Q: What does PBEsol+D3(BJ) give for SrZn4Ge3 in P4/mmm?
A: The mean atomic volume is 18.1 Å³/atom.

Task: estimate the MACE-MPA-0 (machine-learned potential) result for CsGaCl₃ in Pm3̄m.
Answer: mean atomic volume 28.6 Å³/atom

Q: What does DFT (PBEsol) give for HfZrMo4O16 in C2 (at 20 GPa)?
A: The mean atomic volume is 11.0 Å³/atom.

Q: What does r²SCAN+rVV10 give for HfCr₂AlC₂ in P6₃/mmc?
A: The mean atomic volume is 12.2 Å³/atom.